Computed values

crystal  space group  system  method  remark  energy of formation [eV per atom]  measured
YGa4N5  Immm  -  DFT-PBE  -  -0.2  -
Ag3Au3Sb2  R3m  -  DFT-PBEsol  -  0.1  -
trigonal AlLaTe$_3$  No. 156  -  PBE+D3(BJ)  -  -0.8  -
monoclinic Pb$_3$SSe$_4$Sn$_2$  No. 8  -  DFT-PBEsol  -  -0.5  -
cubic BSc$_3$Tl  No. 221  -  MACE-MPA-0 (machine-learned potential)  -  -0.4  -
hexagonal HgNPSi  No. 187  -  DFT (LDA)  doubtful: it includes the strain energy of another functional's geometry  1.0  -
monoclinic PtS$_4$Ti  No. 10  -  MACE-MPA-0 (machine-learned potential)  doubtful: it includes the strain energy of another functional's geometry  -0.7  -
rhombohedral CHf$_2$N$_3$Nb$_2$  No. 166  -  DFT-r2SCAN  -  -1.4  -
Hf3Nb2O10  I4/mmm  -  rSCAN  -  -3.3  -
trigonal ordered SnS$_{0.5}$Se$_{1.5}$  No. 156  -  rev-vdW-DF2  -  -0.3  -
Pt$_2$S$_6$W  -  two-dimensional structure  MACE-MPA-0 (machine-learned potential)  -  -0.2  -
trigonal CrHfN$_2$  No. 164  -  DFT-r2SCAN  -  -1.2  -
monoclinic NiPdSi$_2$  No. 11  -  TPSS  doubtful: it includes the strain energy of another functional's geometry  -0.5  -
tetragonal HO$_2$Ta  No. 123  -  SevenNet-0 (machine-learned potential)  -  -1.8  -
trigonal Hf$_2$Se$_6$Ti  No. 164  -  r2SCAN+rVV10  -  -1.5  -
monoclinic BrFePRb  No. 9  -  DFT-r2SCAN  doubtful: it includes the strain energy of another functional's geometry  -0.5  -
trigonal BeCdSeTe  No. 156  -  DFT-PBEsol  -  -0.3  -
RuCo8Zn7Sb8  Fm-3m  -  DFT-PBE  -  -0.2  -
Ag3Au  P4/mmm  -  DFT-r2SCAN  doubtful: it includes the strain energy of another functional's geometry  0.0  -
rhombohedral C$_4$Si  No. 160  -  DFT (LDA)  doubtful: it includes the strain energy of another functional's geometry  0.4  -
K2SBr3I3  R3m  -  DFT-PBEsol  -  -0.9  -
tetragonal ordered SnZr$_{0.5}$Ti$_{0.5}$O$_3$  No. 99  -  DFT-PBEsol  -  -2.5  -
monoclinic ordered PtNiGe$_{0.5}$Si$_{0.5}$  No. 8  -  DFT (LDA)  doubtful: it includes the strain energy of another functional's geometry  -0.5  -
trigonal ordered Sn$_{0.75}$Si$_{0.25}$Te$_2$  No. 164  -  PBE+D3(BJ)  -  -0.1  -
orthorhombic CoGe$_3$Pd$_5$  No. 38  -  DFT-PBEsol  -  -0.5  -
romarchite (OSn)  -  -  rVV10  -  -1.4  formation enthalpy -286 kJ/mol (tetragonal)
orthorhombic CoGe$_2$Ni  No. 31  -  BLYP  -  -0.1  -
rhombohedral GeO$_4$Zr  No. 166  -  MACE-MPA-0+D3(BJ) (machine-learned potential)  doubtful: it relaxed to a cell whose proportions differ from the given one's by over 8%  -2.4  -
Sr2PdHgO4  P4/mmm  -  DFT (LDA)  -  -1.9  -
YSc4GaN6  C2  -  revPBE  doubtful: it includes the strain energy of another functional's geometry  -1.6  -
PbSnS3  R3m  -  DFT-PBE  -  -0.3  -
monoclinic ordered TiVSi$_{1.5}$Ge$_{0.5}$  No. 6  -  PET-MAD-S 1.6 (machine-learned potential)  -  -0.5  -